Simulation summary

| Compound | Symmetry | Case | Functional | Remark | Mean outward shift of the defect site's first shell of neighbours [Å] | Largest shift of a host atom [Å] |
|---|---|---|---|---|---|---|
| Pt<sub>2</sub>NiGa | No. 123 | neutral Pt monovacancy (VPt), 32-site supercell | DFT-r2SCAN | - | -0.065 | 0.133 |
| Bi4V2O11 | P-1 | neutral O vacancy (site 5 of 6), 34-atom cell | DFT-HSE06 | - | 0.283 | 0.696 |
| Mn5Co3 | Cmmm | neutral Co vacancy (next to 2 Co and 10 Mn), 32-atom cell | DFT-PBEsol | doubtful | -0.031 | 0.057 |
| Rh2Ni2AsP | P4mm | neutral As vacancy, 24-atom cell | DFT-PBEsol | - | -0.027 | 0.048 |
| Hf<sub>3</sub>InN | No. 63 | neutral Hf monovacancy (VHf) (15-fold site), 30-site supercell | DFT-r2SCAN | - | 0.061 | 0.099 |
| Co<sub>6</sub>BSi<sub>2</sub> | No. 189 | neutral Co-on-Si antisite (CoSi), 27-site supercell | DFT-r2SCAN | - | -0.004 | 0.240 |
| ZrFe<sub>6</sub>P<sub>4</sub> | No. 187 | neutral P monovacancy (VP) (9-fold site), 33-site supercell | DFT-r2SCAN | doubtful | -0.171 | 0.279 |
| gallium sesquioxide (Ga<sub>2</sub>O<sub>3</sub>) | No. 160 | neutral O monovacancy (VO) (site 2 of 3), 35-site supercell | DFT-r2SCAN | - | -0.200 | 0.201 |
| Ru<sub>2</sub>IrSi<sub>3</sub> | No. 123 | neutral Ru monovacancy (VRu), 24-site supercell | DFT-r2SCAN | - | -0.125 | 0.148 |
| Mn<sub>2</sub>CuGe | No. 123 | neutral Cu-on-Mn antisite (CuMn), 32-site supercell | DFT-r2SCAN | - | -0.018 | 0.060 |
| Ni<sub>3</sub>InSnSe<sub>2</sub> | No. 166 | neutral Sn-on-In antisite (SnIn), 28-site supercell | DFT-r2SCAN | - | -0.030 | 0.035 |
| RuAgO<sub>3</sub> | No. 47 | neutral Ru monovacancy (VRu), 30-site supercell | DFT-r2SCAN | - | 0.331 | 0.613 |
| rhombohedral perovskite lanthanum gallium oxide | - | neutral La monovacancy (VLa), 30-site supercell | DFT-r2SCAN | - | 0.137 | 0.137 |
| Sr<sub>3</sub>Ga<sub>3</sub>Al<sub>2</sub> | No. 11 | neutral Ga-on-Al antisite (GaAl), 32-site supercell | DFT-PBEsol | - | -0.001 | 0.036 |
| In<sub>5</sub>Al<sub>3</sub>Sb<sub>8</sub> | No. 8 | neutral Sb monovacancy (VSb) (site 6 of 8), 48-site supercell | DFT-r2SCAN | - | -0.543 | 0.575 |
| SrPd<sub>2</sub>InSi | No. 129 | neutral Sr monovacancy (VSr), 30-site supercell | DFT-r2SCAN | - | -0.034 | 0.081 |